| Compound | Symmetry | Functional | Remark | Result |
|---|---|---|---|---|
| AlB2-type ytterbium diboride(20-21) surface | - | DFT (PBE) | - | surface formation energy 1.77 J/m2 |
| La2Sn2O7 | Fd-3m | DFT-LDA | - | magnetic moment per atom 0.00 μB per atom |
| Ge3LaPt | I4mm, No. 107 | DFT (PBE) | - | ρ 8.84 g/cm3; decomposition energy (negative if stable) -9 meV atom⁻¹; cohesive energy 4.95 eV per atom; density of states at the Fermi energy 0.27 per eV per atom |
| InSe, doped with 10^17.6 cm⁻³ Cd, grown at 650 °C with anion share 0.85 | - | Our DFT code (r²SCAN) | in holes, at the solubility limit | log₁₀ of the upper limit on doping in cm⁻³ 17.76 |
| Al-doped Si (10^19 cm⁻³) grown at 1200 °C | - | VASP (PBEsol) | - | log10 hole carrier concentration (cm-3) 19.00; acceptor binding energy 0.0310 eV; log10 of the solubility limit in cm⁻³ 19.69; supersaturation Δμ -0.212 eV |
| LuMg2 | P4/nmm, No. 129 | DFT (PBE) | - | computed E_g 0.00 eV |
| La2PTe(10-14) surface | R-3m, No. 166 | DFT (PBE) | - | surface formation energy 0.52 J/m2 |
| L13 CuPt3(201) surface | - | DFT (r2SCAN) | - | surface formation energy 1.73 J/m2 |